DFT results

| Compound | Space group | Case | Method | Result |
|---|---|---|---|---|
| Ru2Al3 | I4/mmm, #139 | Os2Al3-type phase, under pure shear stress on (001) along [010] | r²SCAN | strain energy at 21% shear strain 199.7 meV/atom; strain energy at 22.9% shear strain 229.3 meV/atom; strain energy at 24.5% shear strain 253.2 meV/atom; strain energy at 26.2% shear strain 279.2 meV/atom; strain energy at 28% shear strain 303.7 meV/atom |
| AlAs | F-43m, #216 | fully relaxed (110)[1-10] shear deformation | r²SCAN | strain energy at 1.4% shear strain 0.4 meV/atom; strain energy at 3.5% shear strain 2.7 meV/atom; strain energy at 7% shear strain 10.6 meV/atom; strain energy at 10.5% shear strain 23.7 meV/atom; strain energy at 14% shear strain 41.6 meV/atom; strain energy at 17.5% shear strain 64.0 meV/atom |
| CuI | F-43m | in shear on (111) along [11-2], other stresses relaxed | r²SCAN | strain energy at 21% shear strain 35.5 meV/atom; strain energy at 24.5% shear strain 46.5 meV/atom; strain energy at 28% shear strain 58.5 meV/atom; strain energy at 31.5% shear strain 71.1 meV/atom; strain energy at 35% shear strain 84.3 meV/atom; strain energy at 38.5% shear strain 97.9 meV/atom |
| Al3Sc | Pm-3m, #221 | L1_2 structure, under hydrostatic tension | r²SCAN | strain energy at 0.8% mean linear strain 2.8 meV/atom; strain energy at 2% mean linear strain 17.0 meV/atom; strain energy at 4% mean linear strain 64.1 meV/atom; strain energy at 6% mean linear strain 135.7 meV/atom; strain energy at 8% mean linear strain 227.0 meV/atom; strain energy at 10% mean linear strain 333.5 meV/atom |